Compound, System, Method, Remark, "E_B(Cu 2p3/2) (E_F = 0, calibrated to one experimental line) [eV]", Cu 2p3/2 chemical shift referenced to the substrate's own Cu 2p3/2 line [eV], "Cu 2p3/2 core-level shift excluding final-state screening, relative to the same line of the substrate [eV]", Cu 2p3/2 core-level shift from the substrate line (final-state part only) [eV]
bare Cu(111), "surface Cu atom (bonded to 9 Cu, and to O of the adsorbate; 0.1 Å above the adsorbate-free surface's top heavy atom; one of 3 alike) beside the adsorbed product of the step H2O → OH* + H* (H2O dissociates at a bond to H), coverage 1.14 per nm²", r²SCAN ΔSCF on r²SCAN+rVV10 geometries, the product may have lower forms, 932.38, -0.42, -0.43, 0.01